Calculated properties

HSE06 on r²SCAN geometries predicts that an In atom (neighbours O at 2.08, 2.10, 2.13 and 2.33 Å; nearest metal Ga at 3.05 Å; 1.89 Å from the defect) with the most spin in its sphere at an O vacancy (charge +1; the missing O was bonded to 1 In and 2 Ga; nearest metals Ga at 1.7 Å, In at 1.9 Å, Ga at 2.6 Å, Ga at 3.3 Å and In at 3.4 Å) in a-In-Ga-O (cation ratio In:Ga = 1:1) (remark: a learned potential made the glass; this form is never the stable one in HSE06) has a net s spin on the atom (in its PAW sphere) of 0.079 electrons, a net p spin on the atom (in its PAW sphere) of 0.084 electrons and a net d spin on the atom (in its PAW sphere) of 0.010 electrons.
HSE06 on r²SCAN geometries predicts that an In atom (neighbours O at 2.15, 2.17, 2.30, 2.32 and 2.45 Å; nearest metal Zn at 3.15 Å; 2.11 Å from the defect) with the most spin in its sphere at an O vacancy (charge +1; the missing O was bonded to 2 In, 1 Ga and 1 Zn; nearest metals In at 2.1 Å, Zn at 2.3 Å, In at 2.6 Å, In at 3.2 Å and Ga at 3.2 Å) in amorphous In-Ga-Zn oxide (In:Ga:Zn = 5:1:3) (remark: a learned potential made the glass; it may ionize in a larger cell; this form is never the stable one in HSE06) has a net s spin on the atom (in its PAW sphere) of 0.156 electrons, a net p spin on the atom (in its PAW sphere) of 0.071 electrons and a net d spin on the atom (in its PAW sphere) of 0.004 electrons.
r²SCAN gives a Ga atom (neighbours O at 1.83, 1.83 and 1.90 Å; nearest metal Zn at 2.79 Å; 1.55 Å from the defect) with the most spin in its sphere at an O vacancy (charge +1; the missing O was bonded to 1 Ga and 3 Zn; nearest metals Ga at 1.6 Å, Zn at 2.0 Å, Zn at 2.0 Å, Zn at 2.6 Å and Zn at 3.5 Å) in amorphous 1:3:6 indium-gallium-zinc oxide (remark: a learned potential made the glass; this form is never the stable one in HSE06) a net s spin on the atom (in its PAW sphere) of 0.086 electrons, a net p spin on the atom (in its PAW sphere) of 0.112 electrons and a net d spin on the atom (in its PAW sphere) of 0.008 electrons.
r²SCAN gives an In atom (neighbours O at 2.08, 2.08, 2.14, 2.18 and 2.30 Å; H at 2.44 Å; nearest metal In at 3.05 Å; 2.44 Å from the defect) at interstitial H (charge 0; as H on metal; nearest metals Zn at 1.9 Å, In at 2.1 Å, In at 2.4 Å, Zn at 2.8 Å and In at 3.3 Å) in amorphous In-Ga-Zn oxide (In:Ga:Zn = 3:1:2) (remark: a learned potential made the glass; the structure isn't a minimum in HSE06; this form is never the stable one in HSE06) a net s spin on the atom (in its PAW sphere) of -0.003 electrons, a net p spin on the atom (in its PAW sphere) of -0.002 electrons and a net d spin on the atom (in its PAW sphere) of 0.005 electrons.